[HSE06] BaSr5Te6 (C2/m), (131) surface, ending in BaSr5Te6 over BaSr5Te6, from the bulk band edges: ionization potential = 4.85 eV
[HSE06] HgBeSe2 (Pna21), interstitial Be (remark: further charges may be stable): transition level above valence band (+2/+1) = 1.57 eV, transition level below conduction band (+2/+1) = 0.34 eV, transition level above valence band (+1/0) = 1.63 eV, transition level below conduction band (+1/0) = 0.28 eV
[HSE06] Cd3HgS4 (P-43m), sulfur on the cadmium site: transition level above valence band (+3/+2) = 0.09 eV, transition level below conduction band (+3/+2) = 1.58 eV, transition level above valence band (+2/+1) = 0.10 eV, transition level below conduction band (+2/+1) = 1.57 eV, transition level above valence band (+1/0) = 0.80 eV, transition level below conduction band (+1/0) = 0.87 eV
[HSE06] Al7GaN8 (Cm), aluminum-site vacancy, Wyckoff position 4b at (0.33, 0.25, 0.17): emission width at 300 K (electron capture at charge -2) = 0.61 eV
[HSE06] AgIn2PSe2 (I-4m2), interstitial H: transition level above valence band (+1/0) = 0.85 eV, transition level below conduction band (+1/0) = 0.01 eV
[r²SCAN] Cr2P (P-62m): formation energy = -0.41 eV per atom
[HSE06] SrCa3F8 (Pm-3m), (111) surface, ending in 4 F over SrCa3, from the bulk band edges: ionization potential = 9.53 eV
[r²SCAN] thortveitite (Sc2Si2O7) (C2/m), neutral O vacancy, site 2c at 0 0 0.5, O-rich: unrelaxed formation energy = 6.67 eV, change of net moment = 0.0 μB
[r²SCAN] (001)-oriented CoGeTe surface (Pbca), terminated by Te over Co: tensile surface stress averaged over directions = 1.5 N/m
[r²SCAN+rVV10] TlH2SI (Pmma): energy above hull = 58 meV/atom, cohesive energy = 2.65 eV/atom, density = 4.24 g/cm³, formation energy with spin-orbit coupling = -0.301 eV/atom
[r²SCAN] (20-1)-oriented Ag2Ca3Sr2 surface (C2/m), terminated by Sr over Ca: surface energy = 0.49 J/m²
[r²SCAN with HSE06 band edges] ZnZrNb2O8 (P2), F on O's site, site 2e at 0.28 0.8 0.81, in the growth that favours it most: formation energy with Fermi level at valence band top (charge +1) = -3.51 eV, formation energy with Fermi level at valence band top (charge 0) = 0.65 eV, formation energy with Fermi level at valence band top (charge -1) = 4.84 eV